{"compound": "bilayer GaSe-structure In2SeTe in AbbA BaaB stacking with Te faces meeting at the interface (Se-In-In-Te below, Te-In-In-Se above)", "system": "bottom-up stacking notation, uppercase anions", "method": "rev-vdW-DF2", "remark": "not checked against measurements", "interlayer shear mode (SM) frequency for rigid layers [1/cm]": 11.8, "LB mode frequency (rigid-layer approximation) [1/cm]": 22.1}